Calculated properties

| Crystal | Space group | Case | Functional | Static dielectric constant ε0 |
|---|---|---|---|---|
| Mg₂ZrSO₃ | Cm | - | DFT (PBEsol) | 17.7 |
| Ba₃SrH₄N₄ | Imm2 | - | DFT (r2SCAN) | 15.9 |
| Rb2SiP2 | Ibam | - | r2SCAN+D3(BJ) | 8.5 |
| GaAlN₂ | P4/mmm | +3% strain applied along the [100] axis | DFT (PBEsol) | 39.0 |